DFT results

Crystal & Space group & System & Functional & Remark & Result \\
\hline
Pd8Tl & I4/mmm & - & MACE-MPA-0 (machine-learned potential) & - & Hill shear modulus 40.31 GPa; E_Hill 110.0 GPa; elastic constant C11 206.6 GPa; elastic constant C12 82.55 GPa; elastic constant C13 119.7 GPa; elastic constant C33 163.8 GPa \\
Ti2Pd2GeSi & Pmc21 & - & DFT (PBEsol) & - & Hill shear modulus 86.16 GPa; E_Hill 222.1 GPa; Hill-averaged Poisson ratio 0.289; aggregate compressional wave velocity VP 6.156 km s⁻¹; transverse acoustic velocity vT in polycrystalline form 3.356 km s⁻¹; Debye temperature ΘD from the average sound velocity 453.8 K \\
TlRhS2 & R3m & - & PET-OMAD-S (machine-learned potential) & - & Hill shear modulus 24.12 GPa; E_Hill 64.71 GPa; elastic constant C11 122.3 GPa; elastic constant C12 58.23 GPa; elastic constant C13 46.69 GPa; elastic constant C33 81.69 GPa \\
LiCu3 & Pm-3m & - & HSE12s & - & Hill shear modulus 31.72 GPa; E_Hill 83.41 GPa; elastic constant C11 97.40 GPa; elastic constant C12 63.74 GPa; elastic constant C44 48.43 GPa; Hill-averaged Poisson ratio 0.315 \\
CsCl-type PuTe & - & - & r2SCAN meta-GGA & doubtful & Hill shear modulus 31.93 GPa; E_Hill 81.66 GPa; elastic constant C11 97.50 GPa; elastic constant C12 43.42 GPa; elastic constant C44 35.69 GPa; Hill-averaged Poisson ratio 0.279 \\
HgInAsS & R3m & - & r2SCAN meta-GGA & - & Hill shear modulus 22.20 GPa; E_Hill 58.88 GPa; elastic constant C11 89.69 GPa; elastic constant C12 39.32 GPa; elastic constant C13 36.89 GPa; elastic constant C33 103.6 GPa \\
La3ScPt4 & P4/mmm & on the lattice of Ca3ScPt4 & SevenNet-0 (machine-learned potential) & - & Hill shear modulus 14.51 GPa; E_Hill 42.02 GPa; elastic constant C11 139.7 GPa; elastic constant C12 128.2 GPa; elastic constant C13 141.7 GPa; elastic constant C33 161.6 GPa \\
LuAlB2O6 & R-3 & - & MACE-MPA-0 (machine-learned potential) & - & Hill shear modulus 93.04 GPa; E_Hill 237.6 GPa; elastic constant C11 384.2 GPa; elastic constant C12 130.9 GPa; elastic constant C13 92.92 GPa; elastic constant C33 244.4 GPa \\
Pb3SnCd2S6 & P-3m1 & - & MACE-MPA-0 (machine-learned potential) & - & Hill shear modulus 18.95 GPa; E_Hill 51.28 GPa; elastic constant C11 77.53 GPa; elastic constant C12 48.40 GPa; elastic constant C13 46.95 GPa; elastic constant C33 84.27 GPa \\
ordered Cs2Mg0.5Cd0.5Si & C2/m & - & PET-MAD-S 1.6+D3(BJ) (machine-learned potential) & - & Hill shear modulus 7.87 GPa; E_Hill 20.00 GPa; Hill-averaged Poisson ratio 0.271; aggregate compressional wave velocity VP 2.592 km s⁻¹; transverse acoustic velocity vT in polycrystalline form 1.453 km s⁻¹; Debye temperature ΘD from the average sound velocity 140.4 K \\
Cs2PdO2 & Immm & - & SevenNet-l3i5+D3(BJ) (machine-learned potential) & - & Hill shear modulus 23.19 GPa; E_Hill 61.35 GPa; Hill-averaged Poisson ratio 0.323; aggregate compressional wave velocity VP 3.705 km s⁻¹; transverse acoustic velocity vT in polycrystalline form 1.896 km s⁻¹; Debye temperature ΘD from the average sound velocity 229.9 K \\
FeSnPb & Ima2 & - & PET-OMat-S (machine-learned potential) & - & Hill shear modulus 37.60 GPa; E_Hill 92.36 GPa; Hill-averaged Poisson ratio 0.228; aggregate compressional wave velocity VP 3.252 km s⁻¹; transverse acoustic velocity vT in polycrystalline form 1.929 km s⁻¹; Debye temperature ΘD from the average sound velocity 230.9 K \\